r2SCAN predicts that an O atom (bonded to 3 In; 2.21 Å from the defect) at an O vacancy (charge 0; the missing O was bonded to 3 In and 1 Zn; nearest metals In at 1.5 Å, In at 2.0 Å, Zn at 2.8 Å, In at 2.8 Å and In at 3.3 Å) in low-density a-InGaZnO4 (ρ = 5.24 g/cm³) (remark: not checked against measurements; a learned potential made the glass; with the core hole its sign may differ) has an O 1s binding energy shift in the initial-state approximation, relative to the O mean in the pristine film of -0.27 eV and an initial-state O 1s core-level binding energy shift relative to the same atom in the defect-free structure of -0.11 eV.

r2SCAN predicts that an O atom (bonded to 3 Ga; 1.61 Å from the defect) at an O vacancy holding two H (charge +2; as one H on metal and a hydroxyl; the missing O was bonded to 3 Ga; nearest metals Ga at 1.8 Å, Ga at 1.9 Å, Ga at 2.2 Å, Ga at 2.8 Å and Ga at 2.9 Å) in Ga2O3 with an amorphous structure (remark: not checked against measurements; a learned potential made the glass; without the cell's charged background, about 0.2 eV higher per unit of positive charge; with the core hole its sign may differ) has an O 1s binding energy shift in the initial-state approximation, relative to the O mean in the pristine film of 0.08 eV and an initial-state O 1s core-level binding energy shift relative to the same atom in the defect-free structure of 0.30 eV.

r2SCAN predicts that an O atom (neighbours In at 2.09 Å (which has 4 O), Zn at 2.22 Å (5 O), In at 2.22 Å (5 O), In at 2.28 Å (6 O)) in a-In–Ga–Zn–O with cation ratio In:Ga:Zn = 4:1:1 (defect-free, quenched sample 4) (remark: not checked against measurements; a learned potential made the glass) has an O 1s binding energy shift in the initial-state approximation, relative to the O mean in the pristine film of 0.60 eV.

r2SCAN gives an O atom (bonded to 3 In and 1 Zn; 3.15 Å from the defect) at an O vacancy (charge +2; the missing O was bonded to 4 In; nearest metals In at 2.3 Å, In at 2.3 Å, In at 2.3 Å, In at 2.5 Å and In at 3.3 Å) in non-crystalline In-Zn oxide of metal composition In:Zn = 1:1 (remark: not checked against measurements; a learned potential made the glass; the structure isn't a minimum in HSE06; includes a lasting rearrangement of the glass; without the cell's charged background, about 0.2 eV higher per unit of positive charge; with the core hole its sign may differ) an O 1s binding energy shift in the initial-state approximation, relative to the O mean in the pristine film of 0.30 eV and an initial-state O 1s core-level binding energy shift relative to the same atom in the defect-free structure of -0.04 eV.

r2SCAN gives an O atom (bonded to 1 Ga and 3 Zn; 3.34 Å from the defect) at an O vacancy (charge 0; the missing O was bonded to 3 Ga; nearest metals Ga at 1.5 Å, Ga at 1.7 Å, Ga at 2.3 Å, Ga at 3.1 Å and Zn at 3.1 Å) in amorphous In-Ga-Zn oxide (In:Ga:Zn = 1:4:1) (remark: not checked against measurements; a learned potential made the glass; with the core hole its sign may differ) an O 1s binding energy shift in the initial-state approximation, relative to the O mean in the pristine film of -0.06 eV and an initial-state O 1s core-level binding energy shift relative to the same atom in the defect-free structure of -0.10 eV.

r2SCAN predicts that an O atom (bonded to 3 In and 1 Zn; 2.90 Å from the defect) at an O vacancy holding one H (charge -1; as H on metal; the missing O was bonded to 2 In and 2 Zn; nearest metals Ga at 1.6 Å, In at 1.6 Å, Zn at 2.1 Å, Ga at 3.2 Å and Zn at 3.4 Å) in a-In–Ga–Zn–O with cation ratio In:Ga:Zn = 3:1:1 (remark: not checked against measurements; a learned potential made the glass; it may ionize in a larger cell; metals trap two of the electrons, and in HSE06 such forms are almost never as stable as charge +1; without the cell's charged background, about 0.2 eV higher per unit of positive charge; with the core hole its sign may differ) has an O 1s binding energy shift in the initial-state approximation, relative to the O mean in the pristine film of -0.39 eV and an initial-state O 1s core-level binding energy shift relative to the same atom in the defect-free structure of -0.20 eV.

r2SCAN gives an O atom (neighbours Zn at 1.97 Å (which has 4 O), Zn at 1.99 Å (4 O), Zn at 1.99 Å (4 O), In at 2.16 Å (5 O)) in non-crystalline In-Zn oxide of metal composition In:Zn = 1:3 (defect-free, quenched sample 1) (remark: not checked against measurements; a learned potential made the glass) an O 1s binding energy shift in the initial-state approximation, relative to the O mean in the pristine film of 0.48 eV.

r2SCAN gives an O atom (bonded to 1 In, 1 Ga and 2 Zn; 3.20 Å from the defect) at an O vacancy holding two H (charge +2; as one H on metal and a hydroxyl; the missing O was bonded to 3 In and 1 Ga; nearest metals Ga at 1.8 Å, In at 2.3 Å, In at 2.3 Å, In at 2.3 Å and In at 3.5 Å) in amorphous In-Ga-Zn oxide (In:Ga:Zn = 5:1:3) (remark: not checked against measurements; a learned potential made the glass; without the cell's charged background, about 0.2 eV higher per unit of positive charge; with the core hole its sign may differ) an O 1s binding energy shift in the initial-state approximation, relative to the O mean in the pristine film of 0.53 eV and an initial-state O 1s core-level binding energy shift relative to the same atom in the defect-free structure of 0.15 eV.

r2SCAN gives an O atom (bonded to 3 Ga and 1 Zn; to 2 Ga and 1 Zn without the defect; 3.29 Å from the defect) at interstitial H (charge -1; as a hydroxyl; nearest metals Ga at 2.4 Å, Zn at 2.4 Å, Ga at 2.7 Å, Ga at 2.9 Å and Ga at 2.9 Å) in non-crystalline Ga-Zn oxide of metal composition Ga:Zn = 2:1 (remark: not checked against measurements; a learned potential made the glass; metals trap two of the electrons, and in HSE06 such forms are almost never as stable as charge +1; includes a lasting rearrangement of the glass; without the cell's charged background, about 0.2 eV higher per unit of positive charge; with the core hole its sign may differ) an O 1s binding energy shift in the initial-state approximation, relative to the O mean in the pristine film of -0.71 eV and an initial-state O 1s core-level binding energy shift relative to the same atom in the defect-free structure of -0.19 eV.

r2SCAN gives an O atom (bonded to 1 In, 1 Ga and 2 Zn; 2.79 Å from the defect) at interstitial H (charge +1; as a hydroxyl; nearest metals Zn at 2.3 Å, Zn at 2.3 Å, In at 2.6 Å, In at 2.9 Å and In at 3.0 Å) in a-In–Ga–Zn–O with cation ratio In:Ga:Zn = 3:1:2 (remark: not checked against measurements; a learned potential made the glass; without the cell's charged background, about 0.2 eV higher per unit of positive charge; with the core hole its sign may differ) an O 1s binding energy shift in the initial-state approximation, relative to the O mean in the pristine film of 0.05 eV and an initial-state O 1s core-level binding energy shift relative to the same atom in the defect-free structure of 0.12 eV.

r2SCAN predicts that an O atom (bonded to 2 In and 1 Zn; 3.63 Å from the defect) at an O vacancy (charge 0; the missing O was bonded to 2 In and 2 Zn; nearest metals Zn at 1.7 Å, In at 1.8 Å, In at 2.1 Å, Zn at 2.9 Å and Zn at 3.5 Å) in amorphous In-Zn oxide (In:Zn = 1:2) (remark: not checked against measurements; a learned potential made the glass; it may ionize in a larger cell; with the core hole its sign may differ) has an O 1s binding energy shift in the initial-state approximation, relative to the O mean in the pristine film of -0.47 eV and an initial-state O 1s core-level binding energy shift relative to the same atom in the defect-free structure of -0.12 eV.

r2SCAN predicts that an O atom (bonded to 2 Ga and 1 Zn; to 1 Ga and 2 Zn without the defect; 3.41 Å from the defect) at interstitial H (charge -1; as a hydroxyl; nearest metals Ga at 2.4 Å, Ga at 2.4 Å, Zn at 2.9 Å, Ga at 2.9 Å and Ga at 3.3 Å) in non-crystalline Ga-Zn oxide of metal composition Ga:Zn = 5:1 (remark: not checked against measurements; a learned potential made the glass; metals trap two of the electrons, and in HSE06 such forms are almost never as stable as charge +1; without the cell's charged background, about 0.2 eV higher per unit of positive charge; with the core hole its sign may differ) has an O 1s binding energy shift in the initial-state approximation, relative to the O mean in the pristine film of -1.04 eV and an initial-state O 1s core-level binding energy shift relative to the same atom in the defect-free structure of -0.25 eV.

r2SCAN gives an O atom (neighbours Ga at 1.81 Å (which has 4 O), Zn at 1.96 Å (4 O), In at 2.11 Å (5 O)) in a-In–Ga–Zn–O with cation ratio In:Ga:Zn = 1:3:2 (defect-free, quenched sample 2) (remark: not checked against measurements; a learned potential made the glass) an O 1s binding energy shift in the initial-state approximation, relative to the O mean in the pristine film of -0.84 eV.

r2SCAN predicts that an O atom (bonded to 3 In; 3.40 Å from the defect) at an O vacancy (charge +2; the missing O was bonded to 2 In, 1 Ga and 1 Zn; nearest metals Zn at 2.0 Å, Ga at 2.4 Å, In at 2.4 Å, In at 2.4 Å and Zn at 3.2 Å) in a-In–Ga–Zn–O with cation ratio In:Ga:Zn = 2:1:2 (remark: not checked against measurements; a learned potential made the glass; includes a lasting rearrangement of the glass; without the cell's charged background, about 0.2 eV higher per unit of positive charge; with the core hole its sign may differ) has an O 1s binding energy shift in the initial-state approximation, relative to the O mean in the pristine film of -0.16 eV and an initial-state O 1s core-level binding energy shift relative to the same atom in the defect-free structure of 0.22 eV.

r2SCAN predicts that an O atom (bonded to 1 In, 1 Ga and 1 Zn; 2.71 Å from the defect) at interstitial H (charge -1; as a hydroxyl; nearest metals Zn at 2.3 Å, Zn at 2.3 Å, Zn at 2.5 Å, In at 2.7 Å and In at 3.1 Å) in a-In–Ga–Zn–O with cation ratio In:Ga:Zn = 4:2:3 (remark: not checked against measurements; a learned potential made the glass; it may ionize in a larger cell; metals trap two of the electrons, and in HSE06 such forms are almost never as stable as charge +1; without the cell's charged background, about 0.2 eV higher per unit of positive charge; with the core hole its sign may differ) has an O 1s binding energy shift in the initial-state approximation, relative to the O mean in the pristine film of -0.08 eV and an initial-state O 1s core-level binding energy shift relative to the same atom in the defect-free structure of -0.19 eV.

r2SCAN predicts that an O atom (bonded to 3 Ga; 3.68 Å from the defect) at interstitial H (charge +1; as a hydroxyl; nearest metals Ga at 2.4 Å, Ga at 2.5 Å, In at 2.6 Å, In at 2.9 Å and In at 3.1 Å) in non-crystalline In-Ga oxide of metal composition In:Ga = 1:2 (remark: not checked against measurements; a learned potential made the glass; without the cell's charged background, about 0.2 eV higher per unit of positive charge; with the core hole its sign may differ) has an O 1s binding energy shift in the initial-state approximation, relative to the O mean in the pristine film of -0.33 eV and an initial-state O 1s core-level binding energy shift relative to the same atom in the defect-free structure of 0.14 eV.

r2SCAN gives an O atom (bonded to 3 Ga; 2.74 Å from the defect) at an O vacancy holding two H (charge 0; as two H on metals; the missing O was bonded to 2 Ga and 1 Zn; nearest metals Ga at 1.9 Å, Zn at 1.9 Å, Ga at 2.2 Å, Ga at 2.8 Å and In at 3.6 Å) in a-In–Ga–Zn–O with cation ratio In:Ga:Zn = 2:1:1 (remark: not checked against measurements; a learned potential made the glass; includes a lasting rearrangement of the glass; with the core hole its sign may differ) an O 1s binding energy shift in the initial-state approximation, relative to the O mean in the pristine film of -0.08 eV and an initial-state O 1s core-level binding energy shift relative to the same atom in the defect-free structure of -0.51 eV.

r2SCAN predicts that an O atom (bonded to 1 Ga and 2 Zn; to 1 Ga and 3 Zn without the defect; 3.08 Å from the defect) at an O vacancy (charge +2; the missing O was bonded to 2 Ga and 2 Zn; nearest metals Ga at 2.1 Å, Zn at 2.4 Å, Zn at 2.8 Å, Ga at 3.0 Å and Zn at 3.4 Å) in non-crystalline Ga-Zn oxide of metal composition Ga:Zn = 1:2 (remark: not checked against measurements; a learned potential made the glass; includes a lasting rearrangement of the glass; without the cell's charged background, about 0.2 eV higher per unit of positive charge; with the core hole its sign may differ) has an O 1s binding energy shift in the initial-state approximation, relative to the O mean in the pristine film of 0.00 eV and an initial-state O 1s core-level binding energy shift relative to the same atom in the defect-free structure of -0.18 eV.

r2SCAN gives an O atom (bonded to 3 In; to 3 In and 1 Ga without the defect; 2.55 Å from the defect) at an O vacancy (charge +2; the missing O was bonded to 2 In and 1 Ga; nearest metals In at 2.0 Å, In at 2.2 Å, Ga at 2.3 Å, In at 3.6 Å and Zn at 3.8 Å) in a-In–Ga–Zn–O with cation ratio In:Ga:Zn = 10:1:1 (remark: not checked against measurements; a learned potential made the glass; includes a lasting rearrangement of the glass; without the cell's charged background, about 0.2 eV higher per unit of positive charge; with the core hole its sign may differ) an O 1s binding energy shift in the initial-state approximation, relative to the O mean in the pristine film of -0.08 eV and an initial-state O 1s core-level binding energy shift relative to the same atom in the defect-free structure of 0.03 eV.

r2SCAN gives an O atom (bonded to 1 In, 1 Ga and 1 Zn; 3.33 Å from the defect) at an O vacancy (charge 0; the missing O was bonded to 1 In and 2 Zn; nearest metals Zn at 1.6 Å, Zn at 1.7 Å, In at 1.9 Å, Zn at 3.0 Å and Zn at 3.0 Å) in a-In–Ga–Zn–O with cation ratio In:Ga:Zn = 1:3:6 (remark: not checked against measurements; a learned potential made the glass; with the core hole its sign may differ) an O 1s binding energy shift in the initial-state approximation, relative to the O mean in the pristine film of -0.16 eV and an initial-state O 1s core-level binding energy shift relative to the same atom in the defect-free structure of -0.07 eV.

r2SCAN gives an O atom (bonded to 2 In, 1 Ga and 1 Zn; to 1 In, 1 Ga and 1 Zn without the defect; 3.11 Å from the defect) at interstitial H (charge -1; as a hydroxyl; nearest metals Zn at 2.3 Å, Ga at 2.4 Å, Zn at 2.9 Å, In at 2.9 Å and Ga at 3.0 Å) in a-In–Ga–Zn–O with cation ratio In:Ga:Zn = 1:2:1 (remark: not checked against measurements; a learned potential made the glass; metals trap two of the electrons, and in HSE06 such forms are almost never as stable as charge +1; includes a lasting rearrangement of the glass; without the cell's charged background, about 0.2 eV higher per unit of positive charge; with the core hole its sign may differ) an O 1s binding energy shift in the initial-state approximation, relative to the O mean in the pristine film of -0.08 eV and an initial-state O 1s core-level binding energy shift relative to the same atom in the defect-free structure of 0.34 eV.

r2SCAN gives an O atom (bonded to 1 In, 1 Ga and 2 Zn; 2.78 Å from the defect) at an O vacancy (charge 0; the missing O was bonded to 1 In, 1 Ga and 1 Zn; nearest metals In at 1.1 Å, Zn at 1.8 Å, Ga at 2.9 Å, Zn at 3.1 Å and Zn at 3.3 Å) in a-In–Ga–Zn–O with cation ratio In:Ga:Zn = 1:1:4 (remark: not checked against measurements; a learned potential made the glass; with the core hole its sign may differ) an O 1s binding energy shift in the initial-state approximation, relative to the O mean in the pristine film of 0.63 eV and an initial-state O 1s core-level binding energy shift relative to the same atom in the defect-free structure of -0.06 eV.

r2SCAN gives an O atom (bonded to 4 In; 2.76 Å from the defect) at an O vacancy (charge +2; the missing O was bonded to 3 In; nearest metals In at 2.2 Å, In at 2.3 Å, In at 2.3 Å, In at 3.6 Å and In at 3.6 Å) in non-crystalline In-Ga oxide of metal composition In:Ga = 3:1 (remark: not checked against measurements; a learned potential made the glass; without the cell's charged background, about 0.2 eV higher per unit of positive charge; with the core hole its sign may differ) an O 1s binding energy shift in the initial-state approximation, relative to the O mean in the pristine film of 0.10 eV and an initial-state O 1s core-level binding energy shift relative to the same atom in the defect-free structure of 0.23 eV.

r2SCAN gives an O atom (bonded to 3 In; 2.94 Å from the defect) at an O vacancy (charge 0; the missing O was bonded to 2 In and 1 Ga; nearest metals Ga at 1.7 Å, In at 1.9 Å, In at 2.0 Å, Ga at 3.7 Å and In at 3.7 Å) in non-crystalline In-Ga oxide of metal composition In:Ga = 1:1 (remark: not checked against measurements; a learned potential made the glass; the structure isn't a minimum in HSE06; with the core hole its sign may differ) an O 1s binding energy shift in the initial-state approximation, relative to the O mean in the pristine film of -0.29 eV and an initial-state O 1s core-level binding energy shift relative to the same atom in the defect-free structure of 0.18 eV.

r2SCAN predicts that an O atom (bonded to 1 In, 1 Ga and 1 Zn; 3.90 Å from the defect) at an O vacancy holding one H (charge +1; as H on metal; the missing O was bonded to 2 In and 2 Ga; nearest metals Ga at 2.1 Å, In at 2.2 Å, In at 2.2 Å, Ga at 2.4 Å and In at 3.5 Å) in a-In–Ga–Zn–O with cation ratio In:Ga:Zn = 3:2:1 (remark: not checked against measurements; a learned potential made the glass; without the cell's charged background, about 0.2 eV higher per unit of positive charge; with the core hole its sign may differ) has an O 1s binding energy shift in the initial-state approximation, relative to the O mean in the pristine film of -0.60 eV and an initial-state O 1s core-level binding energy shift relative to the same atom in the defect-free structure of 0.05 eV.

r2SCAN predicts that an O atom (bonded to 1 In, 1 Ga and 2 Zn; 2.19 Å from the defect) at interstitial H (charge +1; as a hydroxyl; nearest metals In at 2.5 Å, In at 2.6 Å, Zn at 2.7 Å, In at 2.8 Å and Zn at 2.8 Å) in a-In–Ga–Zn–O with cation ratio In:Ga:Zn = 1:1:2 (remark: not checked against measurements; a learned potential made the glass; without the cell's charged background, about 0.2 eV higher per unit of positive charge; with the core hole its sign may differ) has an O 1s binding energy shift in the initial-state approximation, relative to the O mean in the pristine film of 0.38 eV and an initial-state O 1s core-level binding energy shift relative to the same atom in the defect-free structure of 0.12 eV.

r2SCAN predicts that an O atom (bonded to 1 Ga and 2 Zn; 2.80 Å from the defect) at an O vacancy holding one H (charge +1; as H on metal; the missing O was bonded to 4 Zn; nearest metals Zn at 1.7 Å, Zn at 2.1 Å, Zn at 2.7 Å, Zn at 2.7 Å and Ga at 3.2 Å) in non-crystalline Ga-Zn oxide of metal composition Ga:Zn = 1:5 (remark: not checked against measurements; a learned potential made the glass; without the cell's charged background, about 0.2 eV higher per unit of positive charge; with the core hole its sign may differ) has an O 1s binding energy shift in the initial-state approximation, relative to the O mean in the pristine film of -0.22 eV and an initial-state O 1s core-level binding energy shift relative to the same atom in the defect-free structure of -0.09 eV.

r2SCAN gives an O atom (bonded to 2 In, 1 Ga and 1 Zn; 2.84 Å from the defect) at an O vacancy holding one H (charge -1; as H on metal; the missing O was bonded to 1 In, 1 Ga and 1 Zn; nearest metals In at 1.7 Å, In at 2.0 Å, In at 2.3 Å, Zn at 2.3 Å and Zn at 3.7 Å) in amorphous In-Ga-Zn oxide (In:Ga:Zn = 5:1:6) (remark: not checked against measurements; a learned potential made the glass; the structure isn't a minimum in HSE06; metals trap two of the electrons, and in HSE06 such forms are almost never as stable as charge +1; without the cell's charged background, about 0.2 eV higher per unit of positive charge; with the core hole its sign may differ) an O 1s binding energy shift in the initial-state approximation, relative to the O mean in the pristine film of 0.18 eV and an initial-state O 1s core-level binding energy shift relative to the same atom in the defect-free structure of 0.06 eV.

r2SCAN gives an O atom (bonded to 1 Ga and 3 Zn; to 1 Ga and 2 Zn without the defect; 3.81 Å from the defect) at an O vacancy holding one H (charge -1; as H on metal; the missing O was bonded to 2 Ga and 2 Zn; nearest metals Ga at 1.3 Å, Zn at 1.8 Å, Zn at 2.1 Å, Zn at 3.2 Å and Zn at 3.4 Å) in amorphous Ga-Zn oxide (Ga:Zn = 1:1) (remark: not checked against measurements; a learned potential made the glass; metals trap two of the electrons, and in HSE06 such forms are almost never as stable as charge +1; without the cell's charged background, about 0.2 eV higher per unit of positive charge; with the core hole its sign may differ) an O 1s binding energy shift in the initial-state approximation, relative to the O mean in the pristine film of -0.31 eV and an initial-state O 1s core-level binding energy shift relative to the same atom in the defect-free structure of 0.07 eV.